crystal  case  theory  remark  reacting Mo-N distance at the transition state [Å]  reacting N-H distance at the transition state [Å]  reacting Mo-Cl distance at the transition state [Å]  reacting H-Cl distance at the transition state [Å]
amorphous Si3N4 surface with 4.3 NH2 nm⁻² and 4.3 NH nm⁻²  reaction N-H* + MoO2Cl2 → N-MoO2Cl* + HCl at a full inhibitor layer of butylamine (bound by BuNH2 → C4H11N*; 1.7 per nm²), slab cell with a surface area of 1.16 nm²  r²SCAN+rVV10  an unconfirmed saddle; one patch of a glass that a learned potential made; the slab has a lower form  2.31  1.02  2.90  2.42